{"formula": "O9Pb2SnTi3", "sg": "P4/mmm", "case": "P = 4 GPa", "xc": "DFT-HSE06", "theoretical energy gap [eV]": 2.28}
{"formula": "As4CsN3O6", "sg": "P6/mmm", "case": "shear strain of +3.6% between the [1-100] and [11-20] directions", "xc": "DFT-PBEsol", "theoretical energy gap [eV]": 2.65}
{"formula": "Cu2HgS5Sc2", "sg": "Cm", "xc": "DFT-r2SCAN", "volume [Å^3/atom]": 21.9}
{"formula": "B2CSe", "sg": "I-42d", "xc": "DD-RSH-CAM", "theoretical energy gap [eV]": 1.65}
{"formula": "VBiO3", "sg": "Pnma", "xc": "PBE+U", "largest on-site spin moment [μ_B]": 1.900}
{"formula": "AlIn3Br12", "sg": "C2", "case": "+0.8% biaxial strain in the (100) plane", "xc": "PET-MAD-S 1.6+D3(BJ) (machine-learned potential)", "volume [Å^3/atom]": 30.5}
{"formula": "AgAuNi2Sb4", "sg": "P2/m", "xc": "PET-OMat-S (machine-learned potential)", "volume [Å^3/atom]": 20.9}
{"formula": "CuScTi", "sg": "Cmmm", "xc": "DFT-r2SCAN", "average DOS within approximately ±0.2 eV of the Fermi level [states/eV per atom]": 1.101, "spin polarization near the Fermi level [%]": -42.98, "largest on-site spin moment [μ_B]": 0.546}
{"formula": "AuCuIn2Ni2", "sg": "Cmmm", "xc": "TPSS", "average DOS within approximately ±0.2 eV of the Fermi level [states/eV per atom]": 0.508}
{"formula": "AlSr3", "sg": "P4/mmm", "xc": "HSE12s", "average DOS within approximately ±0.2 eV of the Fermi level [states/eV per atom]": 0.687, "Fermi velocity averaged over the Fermi surface [10⁵ m/s]": 3.783, "polycrystalline shear modulus in the Voigt-Reuss-Hill approximation [GPa]": 11.87, "E_VRH [GPa]": 28.98, "elastic modulus C11 [GPa]": 32.82, "elastic modulus C12 [GPa]": 9.97}
{"formula": "GeNi2Pt3Si4", "sg": "Amm2", "xc": "DFT-r2SCAN", "theoretical density [g/cm³]": 10.07, "mean NN distance [Å]": 2.442, "cell parameter a [Å]": 2.711, "cell parameter along the b axis [Å]": 3.661, "c lattice constant [Å]": 29.49, "average distance from the Pt site to its first coordination shell [Å]": 2.672}
{"formula": "Al2Ir", "sg": "I41/amd", "xc": "DFT-PBEsol", "average DOS within approximately ±0.2 eV of the Fermi level [states/eV per atom]": 0.393}
{"formula": "PbZn4Te5", "sg": "I-4m2", "xc": "PET-OMat-S (machine-learned potential)", "formation enthalpy [eV per atom]": -0.40}
{"formula": "WGaF6", "sg": "F-43m", "xc": "DFT-PBEsol", "volume [Å^3/atom]": 17.4}
{"formula": "WMn2In", "sg": "P4/mmm", "xc": "DFT-PBEsol", "formation enthalpy [eV per atom]": 0.15}
{"formula": "AlInO3", "sg": "Pm-3m", "xc": "LAK", "volume [Å^3/atom]": 10.0}
{"formula": "Au4FeGa2Mn", "sg": "P4/mmm", "xc": "DFT (LDA)", "volume [Å^3/atom]": 15.0}
{"formula": "C14H14Cl2N2OZn", "sg": "P-1", "case": "P = 2 GPa", "xc": "DFT (LDA)", "theoretical energy gap [eV]": 1.74}
{"formula": "BeCdSe3Zn", "sg": "Imm2", "case": "-3.6% [010] uniaxial strain, lateral dimensions fixed", "xc": "DFT-HSE06", "mean NN distance [Å]": 2.369, "minimum first-shell coordination distance d_min of Be [Å]": 2.253, "distance from beryllium to the furthest atom in its first coordination sphere [Å]": 2.279}
{"formula": "In5GaP3As3", "sg": "Cm", "xc": "MACE-MPA-0 (machine-learned potential)", "Debye temperature from elastic constants [K]": 255.9}
{"formula": "YAgSe2", "sg": "R-3m", "xc": "SevenNet-0 (machine-learned potential)", "remark": "without LO-TO splitting", "highest Γ-point phonon frequency [cm⁻¹]": 171}
{"formula": "C3HClTe3", "sg": "P21/c", "case": "P = 6 GPa", "xc": "DSH", "theoretical direct gap E_g,dir [eV]": 1.379}
{"formula": "NaCu2VSe4", "sg": "P-42m", "xc": "DFT-r2SCAN", "remark": "doubtful", "electron effective mass m* [m₀]": 2.69}
{"formula": "AsB6P5", "sg": "Cm", "case": "shear strain of +2.25% between the [001] and [010] directions", "xc": "BEEF-vdW", "electron effective mass m* [m₀]": 0.32}